DFT results

[r2SCAN+rVV10] Pca2₁ Hf0.5Zr0.5O2 with 6.25% Er on cation sites, compensated by vacancies on 1.56% of O sites, (111) film at 0% biaxial strain, one quasi-random Hf15Zr15Er2O63 cell: Bader charge of Er (average) = 2.20 e, Bader charge of Hf (average) = 2.73 e, Bader charge of Zr (average) = 2.69 e, Bader charge of O (average) = -1.36 e
[r2SCAN+rVV10] Pca2₁ HfO2 with 12.5% Er on cation sites, compensated by vacancies on 3.12% of O sites, stress-free, one quasi-random Hf28Er4O62 cell: Bader charge of Er (average) = 2.21 e, Bader charge of Hf (average) = 2.72 e, Bader charge of O (average) = -1.37 e
[r2SCAN+rVV10] charge-compensated Er-doped tetragonal ZrO2 (P42/nmc) with Er on 6.25% of cation sites and vacancies on 1.56% of O sites, stress-free, one quasi-random Zr30Er2O63 cell: Bader charge of Er (average) = 2.23 e, Bader charge of Zr (average) = 2.70 e, Bader charge of O (average) = -1.35 e
[r2SCAN+rVV10] monoclinic (P21/c) ZrO2 with Er on 18.8% of the cation sites and compensating vacancies on 4.69% of the O sites, stress-free, one quasi-random Zr26Er6O61 cell: Bader charge of Er (average) = 2.21 e, Bader charge of Zr (average) = 2.67 e, Bader charge of O (average) = -1.35 e
[r2SCAN+rVV10] Er-doped m-ZrO2 (P21/c), 6.25 cat% Er, with 1.56% compensating O vacancies, clamped to the polar phase's (001) plane at 0% biaxial strain, in its own lowest orientation, one quasi-random Zr30Er2O63 cell: Bader charge of Er (average) = 2.21 e, Bader charge of Zr (average) = 2.68 e, Bader charge of O (average) = -1.34 e
[r2SCAN+rVV10] antipolar orthorhombic Pbca ZrO2 with an erbium cation fraction of 12.5% and a compensating oxygen-vacancy concentration of 3.12% of O sites, stress-free, one quasi-random Zr28Er4O62 cell: Bader charge of Er (average) = 2.21 e, Bader charge of Zr (average) = 2.68 e, Bader charge of O (average) = -1.35 e
[r2SCAN+rVV10] charge-compensated Er-doped tetragonal Hf0.5Zr0.5O2 (P42/nmc) with Er on 18.8% of cation sites and vacancies on 4.69% of O sites, stress-free, one quasi-random Hf13Zr13Er6O61 cell (remark: the tetragonal cell is distorted, and is tetragonal only on average; nearer to cubic than to tetragonal): Bader charge of Er (average) = 2.23 e, Bader charge of Hf (average) = 2.73 e, Bader charge of Zr (average) = 2.69 e, Bader charge of O (average) = -1.37 e
[r2SCAN+rVV10] charge-compensated Er-doped tetragonal Hf0.5Zr0.5O2 (P42/nmc) with Er on 6.25% of cation sites and vacancies on 1.56% of O sites, stress-free, one quasi-random Hf15Zr15Er2O63 cell: Bader charge of Er (average) = 2.23 e, Bader charge of Hf (average) = 2.73 e, Bader charge of Zr (average) = 2.70 e, Bader charge of O (average) = -1.36 e